## initially bare 4H-SiC(11-20), after adsorbing 11.2 Cl per nm², 1.07 nm² cell
r²SCAN+rVV10 results
remark: a rebuilt layer, which a real surface needn't reach; from a provisional projection
baseline mean ICOHP per surviving Si–C back bond, prior to modification, surface Si that goes on to bond 1 added Cl: -7.95 eV
⟨ICOHP⟩ of intact Si–C backbonds, after modification, surface Si with 1 added Cl: -7.52 eV